Computed values

We ran PET-OMat-S+D3(BJ) (machine-learned potential) on Ag_Hg (site 1 of 2) in BeHg3S4 (beryllium mercury sulfide) (I-42m) (1 out of 24) and found that its substitution energy E_sub is 0.39 eV. When Au_Ge in Bi2GeTe4 (R-3m) (1 out of 4) is calculated with rVV10, the substitution energy E_sub is 0.73 eV. When Cd_Bi (site 1 of 3) in pavonite (AgBi3S5) (1 out of 18) is calculated with MS1 (remark: doubtful: it includes the strain energy of another functional's geometry), the substitution energy E_sub is -0.07 eV. When In_Se (4-fold site) in Bi2O10Se3 (C2/c) (1 out of 6) is calculated with DFT-r2SCAN, the substitution energy E_sub is 1.40 eV. When Pt_Cd in zinc blende CdSe (1 out of 16) is calculated with DFT-r2SCAN (remark: doubtful), the substitution energy E_sub is 3.12 eV. We ran DFT-HSE06 on P substituting for O (5-fold site) in Cd2SnO4 (Pbam) (1 in 16) (remark: doubtful: it includes the strain energy of another functional's geometry) and found that its substitution energy E_sub is 5.15 eV. When Al_Si in La3N3Pd2Si2 (I4/mmm) (1 out of 10) is calculated with DFT-HSE06, the substitution energy E_sub is 0.16 eV. When Au substituting for Al in Sr2AlNbO6 (Fm-3m) (1 in 4) is calculated with DFT-r2SCAN, the substitution energy E_sub is 10.79 eV. We ran DFT-r2SCAN on Ti_Ba (8-fold site) in Ba3O5Si (I4/mcm) (1 out of 12) and found that its substitution energy E_sub is 2.63 eV. We ran DFT-r2SCAN on Hf substituting for Ta (site 2 of 2) in Ta3Ti2VC6 (P-1) (1 in 6) and found that its substitution energy E_sub is -0.47 eV. When Cd_Ga (next to 1 Au and 4 Te) in AuGaTe2 (gold gallium telluride) (P1) (1 out of 8) is calculated with r2SCAN+D3(BJ), the substitution energy E_sub is 0.13 eV. When Sc_Ca in infinite-layer CaCuO2 (1 out of 8) is calculated with DFT (LDA) (remark: doubtful: it includes the strain energy of another functional's geometry), the substitution energy E_sub is -1.62 eV. We ran AM05 on As_Te (next to 3 Mg and 1 Zn) in MgSeTe2Zn2 (P3m1) (1 out of 18) (remark: doubtful: it includes the strain energy of another functional's geometry) and found that its substitution energy E_sub is 1.46 eV. When Ga_Al in AlHO3Sr2 (I4mm) (1 out of 9) is calculated with PET-OMAD-S (machine-learned potential), the substitution energy E_sub is 2.88 eV. We ran DFT-r2SCAN on Ti_Si in akimotoite (MgO3Si) (1 out of 14) and found that its substitution energy E_sub is -0.84 eV. We ran DFT-PBEsol on As_Mn in AlB2-type B2Mn (P6/mmm) (1 out of 8) (remark: not the ground state; doubtful: it relaxed to a cell whose proportions differ from the given one's by over 8%) and found that its substitution energy E_sub is 5.46 eV. When Si_Al (site 2 of 3) in Al3As4In4P3 (Cm) (1 out of 9) is calculated with GAM (remark: doubtful: it includes the strain energy of another functional's geometry), the substitution energy E_sub is 0.81 eV. When Cr_Ca in α-CaF2 (1 out of 8) is calculated with DFT-r2SCAN, the substitution energy E_sub is 5.29 eV. We ran DFT-HSE06 on Al substituting for Si in Sc3SiC (Pm-3m) (1 in 7) and found that its substitution energy E_sub is 0.11 eV. When Se substituting for P in Ba5Bi2P (P-1) (1 in 4) is calculated with r2SCAN+rVV10+SOC (remark: doubtful: it includes the strain energy of another functional's geometry), the substitution energy E_sub is -1.52 eV. We ran HSE06+D3(BJ) on As_Se (site 3 of 4) in Ti2WMoSe8 (titanium tungsten molybdenum selenide) (Imm2) (1 out of 16) (remark: doubtful: it includes the strain energy of another functional's geometry) and found that its substitution energy E_sub is 2.13 eV. When Zn_In in BIn2P3 (I-4m2) (1 out of 10) is calculated with DFT-PBEsol (remark: doubtful), the substitution energy E_sub is -0.17 eV. We ran DFT-PBEsol on Sn substituting for Si in VSi2 (I4/mmm) (1 in 18) and found that its substitution energy E_sub is 2.00 eV. When Pt substituting for Si in Hf3Si2 (P4/mbm) (1 in 12) is calculated with DFT-PBEsol, the substitution energy E_sub is 0.49 eV. When As_Se in ordered Cd0.25Hg0.75Se (I-42m) (1 out of 16) is calculated with SCAN+rVV10 (remark: doubtful: it includes the strain energy of another functional's geometry), the substitution energy E_sub is 1.20 eV. When Br substituting for S (site 3 of 5) in MgZn7S5Se3 (Cm) (1 in 10) is calculated with DFT-HSE06 (remark: doubtful: it includes the strain energy of another functional's geometry), the substitution energy E_sub is 2.18 eV. We ran DFT-PBEsol on Bi_Sn in YIn2SnSe4 (yttrium indium tin selenide) (P2/m) (1 out of 4) and found that its substitution energy E_sub is 0.08 eV. When Hg_Sb in rhombohedral Sb2Te3 (1 out of 14) is calculated with DFT (LDA) (remark: doubtful: it includes the strain energy of another functional's geometry), the substitution energy E_sub is 0.39 eV. When Au_Ge in pyrite-type GeN2 (1 out of 8) is calculated with DFT-r2SCAN (remark: doubtful), the substitution energy E_sub is 4.34 eV. We ran rVV10 on V substituting for Sn in NbSnS2Se2 (P-3m1) (1 in 4) and found that its substitution energy E_sub is -1.11 eV. When Sc_Nb (3-fold site) in Nb3GaC2 (niobium gallium carbide) (P63/mmc) (1 out of 24) is calculated with optB88-vdW (remark: doubtful: it includes the strain energy of another functional's geometry), the substitution energy E_sub is -0.68 eV. We ran MACE-MPA-0 (machine-learned potential) on Pb_Ge in Ti5Ge3 (titanium germanide) (P63/mcm) (1 out of 12) and found that its substitution energy E_sub is 2.22 eV.